Simulation summary

Task: estimate the DFT (r2SCAN) result for As3 Eu2 Zn2 (C2/m, #12).
Answer: g(EF) 0.15 per eV per atom